First-principles data

Crystal  Case  Functional  Remark  Result
a-SiO<sub>2</sub> surface at a coverage of 4.1 F nm⁻²  etch step (*O)SiF3 + H2O(g) → *OH + SiF3(OH)(g) (H2O breaking the last Si-O back bond; once the site has reacted with 1 HF), four-coordinate Si site, Si-F = 1.56/1.57/1.57 Å and Si-O = 1.61 Å in the initial state, 1.61 Å bond dissociates, 1.45 nm² periodic cell  transition-state theory on HSE06-D3(BJ)//r2SCAN+rVV10 with a CCSD(T) cluster correction  r2SCAN+rVV10 missed its lab check on barriers; one patch of a glass that a learned potential made; one site of one small amorphous model; the surface is metastable, as it has a lower form  log10 of the rate of passage through the TS in s⁻¹ per free site from the gas-phase reactant at 1 Torr and 25 °C -11.8; log10 of the rate of passage through the TS in s⁻¹ per free site from the gas-phase reactant at 1 Torr and 250 °C -5.9; log10 of the rate of passage through the TS in s⁻¹ per free site from the gas-phase reactant at 1 Torr and 600 °C -2.6; log10 of the rate constant in s⁻¹ for reaction from the adsorbed state at 25 °C -5.0; log10 of the rate constant in s⁻¹ for reaction from the adsorbed state at 250 °C 2.3
Br-passivated Si(001)-(2×1)  reaction H2(g) + Br* → H* + HBr(g) (exchange with a surface group; the two bonds swap partners) at a surface Si atom, in-plane supercell area 2.36 nm²  transition-state theory on HSE06-D3(BJ)//r2SCAN+rVV10  not checked against measurements  log rate (base 10, s⁻¹ per free site) with the gas at 1 Torr as the initial state, at 400 °C -10.6; log rate (base 10, s⁻¹ per free site) with the gas at 1 Torr as the initial state, at 600 °C -7.2; log rate (base 10, s⁻¹ per free site) with the gas at 1 Torr as the initial state, at 800 °C -5.1; log rate (base 10, s⁻¹ per free site) with the gas at 1 Torr as the initial state, at 1000 °C -3.6
2×1-reconstructed clean Si(001)  reaction GeH4(g) → GeH3* + H* (dissociative adsorption) at the two atoms of one dimer (bare Ge and bare Ge), in-plane supercell area 2.36 nm²  transition-state theory on r2SCAN+rVV10  this method missed its lab check on barriers  log rate (base 10, s⁻¹ per free site) with the gas at 1 Torr as the initial state, at 400 °C 1.6; log rate (base 10, s⁻¹ per free site) with the gas at 1 Torr as the initial state, at 600 °C 2.0; log rate (base 10, s⁻¹ per free site) with the gas at 1 Torr as the initial state, at 800 °C 2.3; log rate (base 10, s⁻¹ per free site) with the gas at 1 Torr as the initial state, at 1000 °C 2.5; log10 of the rate constant in s⁻¹ from the adsorbed state at 400 °C 8.1; log10 of the rate constant in s⁻¹ from the adsorbed state at 600 °C 9.1